First-principles data

VRuAuZn (F-43m) was studied in MACE-MPA-0 (machine-learned potential), where its mean atomic volume equals 14.6 A^3/atom.